Formula & System & Method & Remark & Result \\
\hline
non-crystalline In–Ga–Zn oxide with [In]:[Ga]:[Zn] = 2:1:3 & O atom (bonded to 1 Ga and 3 Zn; 3.19 Å from the defect) at an O vacancy holding one H (charge +1; as H on metal; the missing O was bonded to 2 In and 1 Ga; nearest metals In at 2.1 Å, In at 2.3 Å, Ga at 2.7 Å, Zn at 3.0 Å and Ga at 3.2 Å) & r²SCAN & such values missed their lab check; a learned potential made the glass; includes a lasting rearrangement of the glass & quadrupole coupling C_Q of ¹⁷O -3.15 MHz; field-gradient asymmetry η 0.44 \\
amorphous indium-gallium oxide (1:2 In:Ga) & O atom (bonded to 2 In and 1 Ga; 2.43 Å from the defect) at an O vacancy holding one H (charge -1; as H on metal; the missing O was bonded to 2 In and 1 Ga; nearest metals In at 1.9 Å, In at 1.9 Å, Ga at 1.9 Å, In at 3.3 Å and Ga at 3.5 Å) & r²SCAN & such values missed their lab check; a learned potential made the glass; metals trap two of the electrons, and in HSE06 such forms are almost never as stable as charge +1 & quadrupole coupling C_Q of ¹⁷O 4.17 MHz; field-gradient asymmetry η 0.13 \\
non-crystalline In–Ga–Zn oxide with [In]:[Ga]:[Zn] = 10:1:1 & O atom (bonded to 4 In; 2.72 Å from the defect) at an O vacancy (charge +2; the missing O was bonded to 4 In; nearest metals In at 2.1 Å, In at 2.4 Å, In at 2.4 Å, In at 2.7 Å and In at 3.6 Å) & HSE06 on r2SCAN geometries & such values missed their lab check; a learned potential made the glass; the sign means little, as η is near 1 & quadrupole coupling C_Q of ¹⁷O 2.38 MHz \\
non-crystalline In–Ga–Zn oxide with [In]:[Ga]:[Zn] = 2:3:1 & O atom (bonded to 2 Ga and 1 Zn; 3.09 Å from the defect) at an O vacancy (charge 0; the missing O was bonded to 2 In, 1 Ga and 1 Zn; nearest metals Zn at 1.6 Å, Ga at 1.7 Å, In at 2.4 Å, In at 2.6 Å and In at 3.5 Å) & LAK on r2SCAN geometries & such values missed their lab check; a learned potential made the glass & quadrupole coupling C_Q of ¹⁷O 4.54 MHz \\
amorphous indium-zinc oxide (1:5 In:Zn) & O atom (bonded to 2 In and 2 Zn; 2.95 Å from the defect) at an O vacancy (charge +2; the missing O was bonded to 2 In and 2 Zn; nearest metals Zn at 2.0 Å, In at 2.4 Å, Zn at 2.6 Å, In at 2.9 Å and Zn at 3.3 Å) & LAK on r2SCAN geometries & such values missed their lab check; a learned potential made the glass & quadrupole coupling C_Q of ¹⁷O 1.96 MHz \\
amorphous indium-gallium oxide (2:1 In:Ga) & O atom (bonded to 1 In and 2 Ga at 1.88 to 2.14 Å), quenched structure 4, no defects & r²SCAN & such values missed their lab check; a learned potential made the glass & quadrupole coupling C_Q of ¹⁷O 3.72 MHz; field-gradient asymmetry η 0.56 \\
non-crystalline In–Ga–Zn oxide with [In]:[Ga]:[Zn] = 1:1:4 & O atom (bonded to 2 Ga and 1 Zn; 3.04 Å from the defect) at an O vacancy with one H 3.4 Å away (charge -1; as H on metal; the missing O was bonded to 1 Ga and 2 Zn; the metals nearest to the vacant site are Zn at 1.6 Å, Zn at 1.7 Å, Zn at 2.1 Å, Zn at 2.2 Å and Zn at 3.3 Å) & r²SCAN & such values missed their lab check; a learned potential made the glass; it may ionize in a larger cell; metals trap two of the electrons, and in HSE06 such forms are almost never as stable as charge +1; includes a lasting rearrangement of the glass & quadrupole coupling C_Q of ¹⁷O 4.55 MHz; field-gradient asymmetry η 0.44 \\
non-crystalline In–Ga–Zn oxide with [In]:[Ga]:[Zn] = 3:1:2 & O atom (bonded to 3 In and 1 Zn; 3.80 Å from the defect) at an O vacancy with one H 3.6 Å away (charge -1; as H on metal; the missing O was bonded to 3 In and 1 Ga; the metals nearest to the vacant site are Zn at 1.5 Å, Ga at 1.6 Å, In at 2.5 Å, Zn at 2.8 Å and Zn at 3.5 Å) & LAK on r2SCAN geometries & such values missed their lab check; a learned potential made the glass; it may ionize in a larger cell; metals trap two of the electrons, and in HSE06 such forms are almost never as stable as charge +1 & quadrupole coupling C_Q of ¹⁷O -0.88 MHz \\
amorphous gallium-zinc oxide (1:1 Ga:Zn) & O atom (bonded to 1 Ga and 3 Zn; 2.63 Å from the defect) at an O vacancy holding one H (charge +1; as H on metal; the missing O was bonded to 1 Ga and 3 Zn; nearest metals Zn at 1.9 Å, Zn at 1.9 Å, Ga at 2.0 Å, Zn at 2.4 Å and Zn at 3.7 Å) & LAK on r2SCAN geometries & such values missed their lab check; a learned potential made the glass & quadrupole coupling C_Q of ¹⁷O -1.58 MHz \\
amorphous indium-zinc oxide (1:2 In:Zn) & O atom (bonded to 1 In and 3 Zn at 1.99 to 2.27 Å), quenched structure 5, no defects & HSE06 on r2SCAN geometries & such values missed their lab check; a learned potential made the glass; the sign means little, as η is near 1 & quadrupole coupling C_Q of ¹⁷O -4.01 MHz \\
amorphous gallium-zinc oxide (1:5 Ga:Zn) & O atom (bonded to 4 Zn; 1.51 Å from the defect) at an O vacancy holding one H (charge +1; as H on metal; the missing O was bonded to 1 Ga and 3 Zn; nearest metals Zn at 1.9 Å, Ga at 2.0 Å, Zn at 2.0 Å, Zn at 2.4 Å and Zn at 3.1 Å) & HSE06 on r2SCAN geometries & such values missed their lab check; a learned potential made the glass & quadrupole coupling C_Q of ¹⁷O -2.36 MHz \\
amorphous In-Zn oxide (In:Zn = 1:3) & O atom (bonded to 4 In; 3.89 Å from the defect) at interstitial H (charge +1; as a hydroxyl; nearest metals Zn at 2.3 Å, Zn at 2.4 Å, In at 2.7 Å, Zn at 2.9 Å and Zn at 3.2 Å) & HSE06 on r2SCAN geometries & such values missed their lab check; a learned potential made the glass; includes a lasting rearrangement of the glass & quadrupole coupling C_Q of ¹⁷O 2.42 MHz \\
amorphous Ga-Zn oxide (Ga:Zn = 5:1) & O atom (bonded to 3 Ga; 2.79 Å from the defect) (the lower in coupling of 2 such) at an O vacancy holding one H (charge +1; as H on metal; the missing O was bonded to 3 Ga; nearest metals Ga at 1.7 Å, Ga at 2.3 Å, Ga at 2.5 Å, Ga at 2.9 Å and Ga at 3.3 Å) & LAK on r2SCAN geometries & such values missed their lab check; a learned potential made the glass & quadrupole coupling C_Q of ¹⁷O 4.98 MHz \\
amorphous In-Ga-Zn oxide (In:Ga:Zn = 1:4:1) & O atom (bonded to 1 In and 2 Ga; 3.45 Å from the defect) at an O vacancy holding one H (charge +1; as H on metal; the missing O was bonded to 1 In, 2 Ga and 1 Zn; nearest metals Ga at 1.8 Å, Zn at 2.1 Å, Ga at 2.3 Å, In at 2.4 Å and Ga at 3.5 Å) & r²SCAN & such values missed their lab check; a learned potential made the glass & quadrupole coupling C_Q of ¹⁷O 5.24 MHz; field-gradient asymmetry η 0.58 \\
non-crystalline In–Ga–Zn oxide with [In]:[Ga]:[Zn] = 1:3:6 & O atom (bonded to 1 In, 1 Ga and 2 Zn at 1.94 to 2.20 Å), quenched structure 7, no defects & HSE06 on r2SCAN geometries & such values missed their lab check; a learned potential made the glass & quadrupole coupling C_Q of ¹⁷O 2.68 MHz \\
amorphous In-Ga-Zn oxide (In:Ga:Zn = 4:1:1) & O atom (bonded to 3 In and 1 Zn at 2.10 to 2.23 Å), defect-free, quenched sample 5 & r²SCAN & such values missed their lab check; a learned potential made the glass & quadrupole coupling C_Q of ¹⁷O -2.72 MHz; field-gradient asymmetry η 0.23 \\